- substitutional S on Ru sites at the Σ3 (112)[1-10] STGB in CsCl-structured RuAl, GB solute coverage = 1.15 atoms nm⁻²: DFT (r2SCAN) shortest sulfur-ruthenium distance 2.34 Å, shortest sulfur-aluminum distance 2.42 Å, Bader charge of the S solute -1.15 e, normal expansion relative to the clean grain boundary 0.02 Å
- S_i at the asymmetric 70° GB (10 -6 -4 1)/(8 -6 -2 -9), hcp Ru, rank 40 among 76 sites, lowest MLIP energy first, solute density 0.99 nm⁻²: DFT (r2SCAN) shortest sulfur-ruthenium distance 2.12 Å, Bader charge of the S solute -0.54 e, atomic volume of the S solute (Voronoi) 11.5 Å³